HSE gives NaLiPb2F6 (Fm-3m) a computed band-gap energy of 5.15 eV. r²SCAN gives LiAgF₄ (No. 12) a density of 4.32 g cm⁻³, a decomposition energy ΔE_d (compound minus competing phases) of 10 meV atom⁻¹ and a cohesive energy per atom of 3.21 eV per atom. r²SCAN predicts that Ti₅Ge₃C (No. 193) has an E_form of -0.84 eV per atom. r²SCAN predicts that ZnIn₂Te₂Se₂ (No. 5) has an average volume per atom of 31.1 Å³ per atom. GGA-PBE gives MgC₂ (No. 136) an E_form of 0.42 eV per atom. Experiment gives it a formation enthalpy of 21 kcal/mol (298 K). HSE gives ordered Cs₀.₇₅Rb₀.₂₅O (No. 5) a computed minimum direct energy gap of 3.33 eV. r²SCAN gives TiTaNb (No. 62) a computed band-gap energy of 0.00 eV. GW (G₀W₀@r2SCAN) predicts that corundum-type Mg₄Ta₂O₉ (start: r²SCAN) has a computed band-gap energy of 6.94 eV. HSE predicts that Cs₂PbO₂ (No. 2) has a computed minimum direct energy gap of 2.70 eV. r2SCAN+U predicts that Cs3Co4O8 (P2) has a maximum local magnetic moment of 2.90 μ_B, a net magnetization of 0.04 T and an energy by which FM order is favored over the best competing order of -376 meV per magnetic atom. GGA-PBE gives Eu₂Si₄N₇ (No. 216) a maximum local magnetic moment of 6.72 μ_B, a net magnetization of 0.95 T, an abs(P(E_F)) of 100 % and an energy by which FM order is favored over the best competing order of 15 meV per magnetic atom. r²SCAN predicts that Gd₄PdO₇ (No. 12) has a maximum local magnetic moment of 6.85 μ_B, a net magnetization of 0.00 T and an energy by which FM order is favored over the best competing order of -4 meV per magnetic atom. r2SCAN, contact part predicts that ordered Na₀.₇₅Li₁.₂₅FeO₃ (No. 5) (element: Fe) has a Fermi-contact part of the iron hyperfine field (HFF) of 29.7 T. GGA-PBE gives CePt₃B (No. 99) a maximum local magnetic moment of 0.54 μ_B, a net magnetization of 0.09 T, an abs(P(E_F)) of 60 % and an energy by which FM order is favored over the best competing order of 15 meV per magnetic atom. r2SCAN+U predicts that Cs3V7O16 (P1) has a maximum local magnetic moment of 0.79 μ_B, a net magnetization of 0.06 T and an energy by which FM order is favored over the best competing order of -5 meV per magnetic atom. r²SCAN predicts that K₂MgBr₄ (No. 139) has a net magnetic moment μ of 0.00 μ_B/atom.